Computed values

We ran optB88-vdW on Sb substituting for Sn in TiSnPt2Se8 (P3m1) (1 in 4) and found that its DOS within ~0.4 eV of EF is 0.309 states/eV per atom. When Zn substituting for Fe in ScCoFeGe2 (I-4m2) (1 in 5) is calculated with BEEF-vdW, the DOS within ~0.4 eV of EF is 0.750 states/eV per atom. We ran GFN1-xTB (tight binding) on a two-dimensional crystal of NbS2 and found that its DOS within ~0.4 eV of EF is 0.903 states/eV per atom. We ran rVV10 on a substitutional lead impurity at the palladium site (PbPd) (site 3 of 3) in trigonal HfPd3Te7Se (P3m1) (1-in-9 replacement) and found that its DOS within ~0.4 eV of EF is 0.466 states/eV per atom. When a neutral hafnium-on-palladium antisite defect (HfPd) (site 3 of 4) in tetragonal LaHf2Pd9 (P4/mmm) (24-atom simulation cell, with respect to the elemental phases) is calculated with r²SCAN, the ΔEf is 2.48 eV. We ran HSE06 on a (11-20) slab of hexagonal Ti2VC (P63/mmc) (5.9 Å thick film) and found that its E_vac − EF is 3.23 eV. We ran PBEsol on a two-dimensional crystal of Zr6S3Se8Cl (far configuration) and found that its cell parameter a is 12.74 Å, its cell length b is 22.13 Å, its z_max − z_min of the atomic positions is 3.312 Å and its d_min(Cl–Cl) is 7.360 Å. We ran r2SCAN+rVV10 on a substitutional niobium impurity at the tantalum site (NbTa) (next to 5 Se and 1 Te) in monoclinic Ta2W2Se7Te (Pm) (1-in-4 replacement) and found that its DOS within ~0.4 eV of EF is 0.395 states/eV per atom. When triclinic Ca4Pd3PtIn2 (P1) is calculated with r²SCAN, the DOS within ~0.4 eV of EF is 0.381 states/eV per atom, the Voigt–Reuss–Hill shear modulus is 27.69 GPa, the Young's modulus (Voigt–Reuss–Hill average) is 73.01 GPa, the alloy formation enthalpy from the C2/c parent compounds Ca2Pt2In and Ca2Pd2In is -2.194 meV/atom, the polycrystalline Poisson's ratio ν (Hill average) is 0.319 and the aggregate compressional wave velocity VP is 3.977 km/s. We ran r²SCAN on a neutral cobalt-on-actinium antisite defect (CoAc) in monoclinic Ac2CoSnO6 (C2/m) (30-atom simulation cell, with respect to the elemental phases) (remark: not the ground state; doubtful) and found that its ΔEf is 7.93 eV. When a (100) slab of tetragonal CaLa2ThN4 (I4/mmm) (10.2 Å thick film) is calculated with HSE06, the EA is 1.22 eV. When a neutral platinum monovacancy (VPt) in cubic PtZn3 (Pm-3m) (32 atoms/cell) is calculated with rev-vdW-DF2, the DOS within ~0.4 eV of EF is 0.314 states/eV per atom. We ran vdW-DF3-opt2 on trigonal ScAl2B3N6 (P31m) (remark: doubtful: the cell and its end members may not have kept one structure) and found that its alloy formation enthalpy from the P3m1 parent compounds AlBN2 and ScBN2 is 10.38 meV/atom. We ran optB86b-vdW on a sheet of Li2IrCl6 (R-3) (2 layers) (remark: doubtful: the smearing may have much effect on the result) and found that its net spin moment is 0.12 μ_B/atom. When a substitutional antimony impurity at the silicon site (SbSi) (next to 3 Fe, 1 Si and 5 Ti) in monoclinic FeTi2Si2 (C2/m) (1-in-12 replacement) is calculated with LDA (remark: doubtful: the average over energy may be far from the value at the Fermi level itself, and can even change the other way), the DOS within ~0.4 eV of EF is 0.697 states/eV per atom. We ran PBEsol on the (010) surface of Sr3SSe2 (Immm) (6.1 Å film) and found that its VBM depth below vacuum is 4.54 eV.